First-principles data

Compound  Space group  Method  Result
C6H6N4S4  C2/c  r2SCAN+rVV10  C11 27.5 GPa; C12 7.8 GPa; C13 6.3 GPa; C22 16.5 GPa; C23 8.8 GPa; C33 21.8 GPa
triclinic MnRhVSe4  #1  r2SCAN  C44 37.3 GPa; C55 28.1 GPa; C66 40.7 GPa; C14 9.0 GPa; C15 -5.5 GPa; C16 -1.8 GPa